First-principles data

## Zr5Sn4 [P63/mcm]
r²SCAN results
mean Bader charge (Zr): 1.12 e
mean Bader charge (Sn): -1.39 e

## Ca3Ag3Sb2As [#189]
r²SCAN results
mean Bader charge (Ca): 1.41 e
mean Bader charge (Ag): -0.18 e
mean Bader charge (Sb): -1.30 e
mean Bader charge (As): -1.08 e